[PBEsol] rhombohedral AlCdPTe in No. 160: ΔHf = -0.31 eV per atom
[HSE06] monoclinic C₁₈H₁₉Cl₂FeN₆O₃S₂ in No. 9 (remark: doubtful: it includes the strain energy of another functional's geometry): ΔHf = -0.18 eV per atom
[PET-OMat-S (machine-learned potential)] trigonal AuCuPd₂Sn₂ in No. 156: ΔHf = -0.27 eV per atom
[RPA@r2SCAN] TaAu3 in Fm-3m: ΔHf = 0.04 eV per atom
[MACE-MPA-0 (machine-learned potential)] rhombohedral MgPb₂Te₄Zn in No. 160: ΔHf = -0.45 eV per atom
[PET-OMat-S (machine-learned potential)] orthorhombic BaN₃Os in No. 26: ΔHf = -0.26 eV per atom
[r²SCAN] tetragonal Co₃O₄Sr in No. 123: ΔHf = -1.51 eV per atom
[RPA@r2SCAN] rhombohedral Ag₆Ni in No. 166: ΔHf = 0.12 eV per atom